DFT results

- BaSc$_{2}$O$_{4}$ (#15): r2SCAN meta-GGA formation energy per atom -3.60 eV/atom
- MnRe2O6 (C2/m): r2SCAN+U formation energy per atom -1.84 eV/atom
- Li$_{2}$CdSiS$_{4}$ (#31): HSE06 hybrid DFT formation energy per atom -1.10 eV/atom
- LuIr$_{3}$ (#221): r2SCAN meta-GGA formation energy per atom -0.55 eV/atom
- RhO(OH) (#31), without spin polarization: optB86b-vdW formation energy per atom -0.97 eV/atom
- Na2BeF4 (Fddd): r2SCAN meta-GGA formation energy per atom -3.25 eV/atom
- WMoCl$_{6}$ (#1): r2SCAN+rVV10 formation energy per atom -1.15 eV/atom
- Li$_{2}$Mn$_{3}$Fe$_{2}$O$_{10}$ (#8): r2SCAN+U formation energy per atom -1.89 eV/atom